DFT results

With r2SCAN+rVV10, we obtain for W(100) (Im-3m)/AlSb(100) (F-43m), lattice match 2 (remark: this method failed a lab check: work of separation) a work of separation of 3.40 J/m². Calculations on a film of CoAl(100) (Pm-3m) on MgF2(110) (P42/mnm) with r2SCAN+rVV10 with HSE06 band edges (remark: this method failed a lab check: a barrier's change between two metals on one substrate) yield an electron barrier of 2.15 eV and a hole barrier of 7.48 eV. With r2SCAN+rVV10 with HSE06 band edges, we obtain for P4/nmm LaOCl(001) on I4/mcm Ba3TiS5(001) a valence offset (film less substrate) of -2.52 eV and a conduction offset (film less substrate) of 0.879 eV. With a dielectric-dependent hybrid with spin–orbit coupling, we obtain for β-Ga1.5Al0.5O3/β-AlGa0.75In0.25O3 (substrate: β-Ga2O3(001)) an electron barrier from the first layer into the second of 0.166 eV, a computed first layer's gap of 5.39 eV and a computed second layer's gap of 5.71 eV. With r²SCAN, we obtain for Cd on InAs(100) an interface energy of 0.403 J/m². Calculations on Fm-3m MgO(100) on F-43m ScNiSb(110) with r2SCAN+rVV10 with HSE06 band edges yield a valence offset (film less substrate) of -4.11 eV and a conduction offset (film less substrate) of 2.23 eV. Calculations on Ga4GeO8(20-1) (C2/m)/CdSe(0001)A (P63mc) with r2SCAN+rVV10 with HSE06 band edges yield a valence offset (film less substrate) of -2.73 eV and a conduction offset (film less substrate) of 0.0629 eV. Calculations on NaSbO3/PbGeO3 (substrate: CaTiO3(001)) with a dielectric-dependent hybrid with spin–orbit coupling yield a hole barrier from the first layer into the second of -1.87 eV, a computed first layer's gap of 3.93 eV and a computed second layer's gap of 0.847 eV. Calculations on SrF2(111) (Fm-3m)/BAs(111)B (F-43m), lattice match 2 with r2SCAN+rVV10 yield a work of separation of 0.273 J/m², a shortest distance across of 3.18 Å and an interface dipole of -0.465 eV. Calculations on P63/mmc Co(0001) on P63/mmc BN(0001) with r2SCAN+rVV10 yield a shortest distance across of 2.15 Å and an interface dipole of 1.53 eV. Calculations on Li(100) (Im-3m)/Nb3Au(100) (Pm-3n) with r2SCAN+rVV10 yield a work of separation of 2.23 J/m², a shortest distance across of 2.56 Å and a contact potential of -1.48 eV. Calculations on P63mc GaN(10-10) on P21/m V2O5(001), fit 2 with r2SCAN+rVV10 yield a work of separation of 0.475 J/m², a shortest distance across of 1.93 Å and an interface dipole of -1.52 eV.